Calculated properties

## chalcopyrite ZnSnP2 (space group I-42d)
Meep, on r²SCAN+rVV10 with the gap of HSE06 results
wire-grid polarisation extinction ratio for 193 nm light: 21.5 dB
wire-grid polarizer transmittance at 193 nm: 36 %

## HgZn2Te3 (space group Cc)
r²SCAN with spin-orbit coupling results
split-off energy Δ0 at the VBM in r²SCAN: 0.828 eV
VB-edge spin splitting Δv from r2SCAN: 0.000 meV
r2SCAN k-linear spin-splitting coefficient at the VBM: 0.03 eV Å
relative weight of the Rashba component in the r2SCAN valence-band-edge spin texture: 0.00 %
r²SCAN spin-splitting energy ΔE at the CBM: 0.000 meV

## Cs2Zn3S4 (space group Ibam), (123) surface
DFT-r2SCAN results
surface energy γ: 0.32 J/m²

## In2O7Ti2 (space group C2/m)
DFT-HSE06 results
magnetization M: 0.00 μB/atom

## LiMnHfSe4 (space group Imma)
DFT-r2SCAN results
bulk modulus: 47 GPa

## InLuO3 (space group Ibca), temperature: 300, mass of: In, mass: 175.0
Boltzmann equation in r²SCAN, with In's mass set to 175 results
directionally averaged κL at room temperature from the r2SCAN phonon BTE with one element's mass altered: 10.52 W/m·K
maximum directional κL at room temperature from the r2SCAN phonon Boltzmann transport equation with one element's mass modified: 10.95 W/m·K
smallest principal component of the lattice thermal conductivity tensor at room temperature from the Boltzmann transport equation with r²SCAN and a modified mass for one element: 10.17 W/m·K
lattice thermal conductivity anisotropy κ_max/κ_min at room temperature with one element's mass changed (BTE, r2SCAN): 1.08
r2SCAN BTE isotope-pure κph at room temperature, averaged over directions, with one element assigned a different mass: 10.53 W/m·K
average frequency-normalised phonon broadening at room temperature from Boltzmann transport in r2SCAN with a modified mass for one element: 1.76 %

## Se4SnTeTl2 (space group I4/mcm)
DFT-HSE06 results
calculated lowest direct bandgap: 0.69 eV
bandgap calculated with spin–orbit coupling (SOC): 0.62 eV

## InO6Y3 (space group Cmc2_1)
DFT-r2SCAN results
heat of formation: -3.31 eV/atom

## BeCdP4Si2 (space group I-4)
r²SCANh results
heat of formation: -0.34 eV/atom

## MgSn2SrZn (space group P4/nmm), pair: Mg Zn
PET-MAD scaled to r²SCAN, in a cluster expansion on structures that the potential relaxed and DFT didn't results
disordering temperature T_dis (DFT-scaled MLIP-CE): 1880 K
antisite defect fraction xAS(1000 K) from a DFT-scaled MLFF cluster expansion: 6.2 %
chemical ordering energy from a cluster expansion fitted to a machine-learning potential and rescaled to DFT: 44 meV per atom

## AgCu2SbTe4 (space group I-42m), (105) surface
r²SCAN+rVV10 results
remark: perhaps lowered by a distortion
surface energy γ: 0.46 J/m²

## spinel MgTe4Y2
DFT-r2SCAN results
bulk modulus: 43 GPa

## S3Si2 (space group Pnma)
r²SCAN+rVV10 results
bulk modulus: 28 GPa

## BaCaMgP2 (space group Cmc2_1)
r²SCAN+rVV10 results
heat of formation: -1.28 eV/atom

## Au2CsIn2 (space group C2/m)
DFT-r2SCAN results
r2SCAN electron-phonon resistivity at room temperature in the lowest-resistivity direction: 28.03 micro-ohm cm

## InNiZr (space group P-62m)
DFT-r2SCAN results
smallest unscreened plasma frequency for any polarisation direction: 0.70 eV
largest principal plasma frequency: 4.32 eV
plasma frequency ωp along a: 0.70 eV
plasma energy along the b direction: 0.70 eV
ωp (E ∥ c): 4.32 eV
root-mean-square band velocity at EF: 3.74 10⁵ m/s